Computed values

[rev-vdW-DF2] monoclinic RuAg2O2F4 (C2/m): b lattice parameter = 5.778 Å, density ρ = 5.357 g/cm3, average nearest-neighbor distance ⟨dNN⟩ = 1.932 Å, ∠(a, c) of the conventional cell = 120.2 deg, average O nearest-neighbor distance = 1.753 Å
[PBEsol] monoclinic VH4O2Cl2 (C2/m) (remark: not the ground state): b lattice parameter = 8.595 Å, lattice parameter c = 3.595 Å, density ρ = 2.391 g/cm3, average nearest-neighbor distance ⟨dNN⟩ = 1.369 Å, ∠(a, c) of the conventional cell = 100.9 deg, average distance d_avg from Cl to the 2 nearest atoms = 2.147 Å